Simulation summary

According to MS2, rhombohedral ordered ScSi0.5Ge0.5Se3 (R3) (remark: doubtful: it includes the strain energy of another functional's geometry) has a mixing enthalpy with respect to R-3 ScSiSe3 and R-3 ScGeSe3 of 2.362 meV per atom.